First-principles data

two-step thermal ALD of Rh on Rh(211), with a [RhCl(PF3)2]2 dose followed by a CH3OH dose, doses: 10 Pa for 2 s then 100 Pa for 10 s, with 5 s purges by a mean-field microkinetic model on optB88-vdW//rev-vdW-DF2 (worse than guessing on published processes) (remark: this model missed its lab check; every site acts as a step edge in the model; unlimited, CVD-like growth from an endless supply of gas; growth may be false, as it's under a layer whose volatility is assumed) -> net growth per cycle of rhodium at a deposition temperature of 300 °C 0.23 atoms/nm²